{"compound": "Zn2GeSiSb3P", "space_group": "P1, triclinic", "method": "r2SCAN", "mean atomic volume [A^3/atom]": 26}